Calculated properties

We ran r²SCAN+rVV10 on CrSnTe3 [P2_1/m] and found that its average QTAIM atomic volume of Cr is 12.6 Å³, its average QTAIM atomic volume of Sn is 23.4 Å³ and its average QTAIM atomic volume of Te is 36.4 Å³. When Pd2Pt7GaSb2 [Cmmm] is calculated with DFT-r2SCAN, the DOS at the Fermi level (SOC included) is 0.68 per eV per atom. We ran DFT-r2SCAN on ScTiB3 [Cmcm] and found that its V/N is 10 Å³ per atom. We ran r²SCAN+rVV10 on SmYNBr3 [C2/m] and found that its electron effective mass m* (in-plane) is 1.4 m₀, its electron effective mass mn* (density of states) is 1.5 m₀, its effective density of states in the conduction band at 300 K is 4.5e+19 cm^-3, its energy separation between the two lowest conduction bands is 1.33 eV, its hole eff. mass is 2.5 m₀ and its in-plane hole effective mass is 1.7 m₀. We ran DFT-r2SCAN on Na2Ca3Si3O10 [C2/c] and found that its shear modulus G is 44.4 GPa, its elastic modulus (E) is 113 GPa, its Poisson's ratio σ is 0.27, its mass density is 2.89 g/cm^3, its hydrostatic bulk modulus is 75.8 GPa and its elastic anisotropy index Aᵁ is 0.96. We ran r²SCAN+rVV10 on C13H10N2O [P2_1] and found that its electron effective mass mn* (density of states) is 3.5 m₀, its effective density of states in the conduction band at 300 K is 1.6e+20 cm^-3, its energy separation between the two lowest conduction bands is 0.00 eV, its hole eff. mass is 3.6 m₀, its hole DOS mass mdh is 4.4 m₀ and its 300 K effective density of valence-band states NV is 2.3e+20 cm^-3. We ran r²SCAN+U on BaCo(PO4)F [P2_12_12_1] and found that its 2p orbital population per O atom (occupied states) is 5.1, its mean energy of the filled oxygen 2p states measured from the valence band edge is -3.31 eV, its 2p orbital population per F atom (occupied states) is 5.8 and its mean energy of the filled fluorine 2p states measured from the valence band edge is -3.60 eV. When FrNbCl6 [C2/c] is calculated with r²SCAN+rVV10, the 4d orbital population per Nb atom (occupied states) is 3.4, the 3p orbital population per Cl atom (occupied states) is 5.4 and the mean energy of the filled chlorine 3p states measured from the valence band edge is -1.41 eV. We ran DFT-r2SCAN on SrPt [Pnma] and found that its ε″ (interband, 0.5 eV) is 20, its ε″ (interband, 0.75 eV) is 38, its ε″ (interband, 1 eV) is 28, its ε″ (interband, 1.25 eV) is 24, its ε″ (interband, 1.5 eV) is 18 and its ε″ (interband, 2 eV) is 12. When Am2ReO5 [I4/m] is calculated with DFT-r2SCAN, the E_form is -2.7 eV per atom. When KAm(SO4)2 [P-1] is calculated with DFT-r2SCAN, the electron effective mass mn* (density of states) is 16 m₀, the effective density of states in the conduction band at 300 K is 1.5e+21 cm^-3, the energy separation to the next conduction band of the same spin is 0.00 eV, the E_CBM(opposite spin) − E_CBM is 2.57 eV, the hole eff. mass is 39 m₀ and the hole DOS mass mdh is 12 m₀. We ran r²SCAN+rVV10 shifted to the HSE06 gap on C24H28N2O6 [P-1] and found that its refractive index in the long-wavelength limit is 1.75, its optical dielectric constant is 3.05, its refractive index at 589 nm is 1.79, its Δn (long-wavelength limit) is 0.317, its optical birefringence at 589 nm is 0.354 and its Abbe number Vd is 21. When Pr4CoBr5 [C2/m] is calculated with r²SCAN+rVV10, the V/N is 32 Å³ per atom. We ran r²SCAN+U on Ca2TiWO6 [P-1] and found that its size of the spin moment per tungsten atom with spin-orbit interaction included is 0.81 μB. We ran DFT-HSE06 on C11H8AgN3O3S [P-1] and found that its computed band-gap energy is 3.8 eV. We ran DFT-r2SCAN on Ba2EuSbO6 [Fm-3m] and found that its average QTAIM atomic volume of Ba is 23.4 Å³, its average QTAIM atomic volume of Eu is 14.2 Å³, its average QTAIM atomic volume of Sb is 8.8 Å³ and its average QTAIM atomic volume of O is 14.1 Å³. We ran r²SCAN+rVV10 on La4CSe2S [P2/m] and found that its normalized first moment of the occupied Se 4p projected density of states about EF is -3.84 eV, its 3p orbital population per S atom (occupied states) is 4.5 and its normalized first moment of the occupied S 3p projected density of states about EF is -4.52 eV. When C15H11NO [P-1] is calculated with r²SCAN+rVV10, the K0 is 13 GPa. We ran DFT-r2SCAN on Ca6Ag5Bi [Immm] and found that its shear modulus G is 20.9 GPa, its elastic modulus (E) is 53.4 GPa, its Poisson's ratio σ is 0.28, its mass density is 5.27 g/cm^3, its hydrostatic bulk modulus is 40.5 GPa and its elastic anisotropy index Aᵁ is 0.08. When TlScSnTe3 [P2_1/m] is calculated with r²SCAN+rVV10, the mean Bader effective charge QB of Tl is 0.51 e, the mean Bader effective charge QB of Sc is 1.69 e, the mean Bader effective charge QB of Sn is 0.51 e and the mean Bader effective charge QB of Te is -0.90 e. We ran DFT-r2SCAN on Hf3Ti3CoTe2 [P-62m] and found that its dNN(Ti–Co) is 2.47 angstrom and its dNN(Hf–Te) is 2.89 angstrom. When CuAgZn [P4/nmm] is calculated with DFT-r2SCAN, the average QTAIM atomic volume of Cu is 12.3 Å³, the average QTAIM atomic volume of Ag is 17.5 Å³ and the average QTAIM atomic volume of Zn is 12.5 Å³. We ran DFT-r2SCAN on LaNiRu [Imma] and found that its reflectance at a wavelength of 450 nm is 54 %, its reflectance at a wavelength of 550 nm is 57 %, its reflectance at a wavelength of 633 nm is 59 % and its reflectance at a wavelength of 650 nm is 60 %. We ran DFT-r2SCAN on Li2Sr4Al2Ta2ON8 [P2_1/c] and found that its dNN(Al–N) is 1.84 angstrom, its dNN(Li–O) is 1.84 angstrom, its dNN(Ta–N) is 1.92 angstrom, its dNN(Sr–O) is 2.52 angstrom and its dNN(Sr–N) is 2.58 angstrom. We ran r²SCAN+rVV10 on CsI4 [P2_1/c] and found that its computed Eg^dir (with SOC) is 1.76 eV. When Sr2MgRh4Sn3 [P-4m2] is calculated with DFT-r2SCAN, the computed fundamental gap including spin–orbit effects is 0.00 eV. When MnGe4Se5 [I4] is calculated with r²SCAN shifted to the HSE06 gap, the refractive index in the long-wavelength limit is 4.57, the optical dielectric constant is 20.9, the refractive index at 589 nm is 5.31, the Δn (long-wavelength limit) is 0.700, the optical birefringence at 589 nm is 0.651 and the direct absorption onset at α = 1 μm⁻¹ is 1.20 eV. When CaLa3Au2 [Pmc21] is calculated with DFT-r2SCAN, the lightness (L*) is 82, the a* (CIELAB colour) is -1, the b* is 7 and the chroma C* is 7. We ran DFT-r2SCAN on MnIn2AlS6 [C2/c] and found that its V/N is 21 Å³ per atom. We ran DFT-r2SCAN on Zr3V2Ga3 [P6_3/mcm] and found that its fractional change in magnetic moment per fractional change in volume is 2.38 and its hydrostatic bulk modulus is 113 GPa. When La8RhIn2 [C2/m] is calculated with DFT-r2SCAN, the real part of the dielectric function at 633 nm is -5.2 and the imaginary part of the relative permittivity at 633 nm is 24. We ran r²SCAN+rVV10 on NH4LuCl4 [C2/c] and found that its average QTAIM atomic volume of N is 15.0 Å³, its average QTAIM atomic volume of H is 3.0 Å³, its average QTAIM atomic volume of Lu is 13.5 Å³ and its average QTAIM atomic volume of Cl is 32.4 Å³.